Calculated properties

Within DFT (r2SCAN), a neutral Ga antisite on the Hf site (site 1 of 2) in Hf4GaAsN2 (P-6m2, no. 187) (32-atom cell, from the pure elements) is found to have a defect formation enthalpy ΔH_f of 4.08 eV. Within DFT (PBEsol), the neutral Sr vacancy in SrAuAl4Ge2 (R-3m, no. 166) (32-atom cell) is found to have a DOS within ~0.4 eV of E_F of 0.285 states/eV per atom. Within PET-OMat-S (machine-learned potential), Sr2CaYMg8Pt4 (Cm, no. 8) is found to have a bulk modulus K of 47 GPa. Within r²SCAN+SOC, a neutral Pt vacancy (site 1 of 4) in Ca3LaPt8 (P3m1) (36-atom cell) is found to have a DOS within ~0.4 eV of E_F of 0.530 states/eV per atom. Within r²SCAN+D3(BJ), a sheet of Ca2CdI6 (P-31m) (1 layer) is found to have a cleavage energy E_cl of 0.17 J/m². A Na-on-Si substitution in SrSi2-type barium disilicide (1 in 16) was studied in SevenNet-0+D3(BJ) (machine-learned potential), where its substitution energy E_sub equals 0.85 eV. As substituting for Se (site 1 of 3) in TaSn2S3Se3 (P3m1) (1 in 12) was studied in r²SCAN+rVV10+SOC (remark: doubtful: it includes the strain energy of another functional's geometry), where its substitution energy E_sub equals 1.60 eV. A Pd-on-Pt substitution in Ba6PtAs2 (P-1, no. 2) (1 in 4) was studied in DFT (r2SCAN), where its lattice parameter a equals 4.719 Å, its unit-cell parameter b equals 9.655 Å, its c equals 10.74 Å, its average distance from the impurity site to the 6 nearest atoms equals 3.220 Å and its volumetric strain based on volume per atom equals 0.248 %. Within DFT (r2SCAN), Au2AgInSb (P3m1) is found to have a lattice parameter a of 4.331 Å, a c of 6.938 Å, a density of 10.88 g cm⁻³, an average nearest-neighbour interatomic distance of 2.814 Å and a shortest nearest-neighbor distance of 2.811 Å. Within DFT-LDA, the (010) VMo3 surface (Immm, no. 71) (10.9 Å film) is found to have a DOS within ~0.2 eV of E_F of 0.819 states/eV per atom. Within OFR2, a neutral Sc antisite on the Ta site in ScHf2TaC4 (P2/m, no. 10) (32-atom cell, from the pure elements) (remark: doubtful: it includes the strain energy of another functional's geometry) is found to have a defect formation enthalpy ΔH_f of 1.10 eV. Within r²SCAN+rVV10, an ultrathin sheet of AsSe2 (C2/m, no. 12) (1 layer) is found to have a harmonic average of the effective mass of holes over crystal directions of 0.257 m₀. Within hybrid DFT (HSE06), Br substituting for S (site 1 of 3) in LiBa2AlS4 (P21/m) (1 in 16) (remark: doubtful: it includes the strain energy of another functional's geometry) is found to have a substitution energy E_sub of 1.54 eV. the (001) TlFeBr3 surface (Pnma, no. 62) (7.5 Å film) was studied in hybrid DFT (HSE06), where its net magnetization equals 0.80 Bohr magnetons per atom. Within r²SCAN+rVV10, an ultrathin sheet of manganese(II) fluorosulfate (P-3, no. 147) (3 layers) is found to have a conduction band minimum below the vacuum level of 2.30 eV. A P-on-S substitution in Ag2CuSbS4 (I-42m, no. 121) (1 in 16) was studied in r²SCAN+SOC (remark: doubtful: it includes the strain energy of another functional's geometry), where its substitution energy E_sub equals 1.06 eV. Within mTASK, a neutral Sc antisite on the Sr site (site 2 of 2) in Sr3ScIn12 (P4/mmm, no. 123) (32-atom cell) is found to have a DOS within ~0.4 eV of E_F of 0.444 states/eV per atom. Within DFT (r2SCAN), the (110) ScNiCu surface (I4mm, no. 107) (4.5 Å film) is found to have an average nearest-neighbour interatomic distance of 2.357 Å, a height difference between the highest and lowest nuclei in the film of 2.724 Å and a shortest nearest-neighbor distance of 2.309 Å. Within HSE12+SOC, the (110) surface of TiNi2Ga (P4/mmm) (4.3 Å film) is found to have a computed energy gap of 0.00 eV. Within SCAN, a W-on-Al substitution in chalcopyrite silver aluminum telluride (1 in 8) is found to have a total spin moment per cell of 1 μB and a largest atomic spin magnetic moment of 0.833 μB. Mo2CuAl3 (P63/mmc, no. 194) was studied in DFT (PBEsol), where its computed energy gap equals 0.00 eV. Hf3Nb2Mo3C4 (P3m1, no. 156) was studied in DFT-LDA, where its DOS within ~0.4 eV of E_F equals 0.719 states/eV per atom. Within WC, the (10-10) SrSn2Se3 surface (P-3m1, no. 164) (14.8 Å film) is found to have an ionization potential of 4.69 eV. NaHgF3 (R3c, no. 161) was studied in DFT (r2SCAN), where its lattice parameter a equals 5.849 Å and its c equals 14.88 Å.